First-principles data

crystal & method & entropy of the singlet transition state for step 2 of 2 relative to the separated reactants at 298 K and 1 bar [J/(mol K)] & zero-point energy contribution to the transition-state enthalpy relative to the separated reactants (singlet pathway, step 2 of 2) [kJ mol⁻¹] \\
\hline
bimolecular oxidative-addition reaction between Ru(CH$_2$CHCH$_2$)$_2$(g) and SiH$_2$Cl$_2$(g) producing RuH(CH$_2$CHCH$_2$)$_2$(SiHCl$_2$)(g) & ωB97X-D3(BJ) & -191.4 & 8.4 \\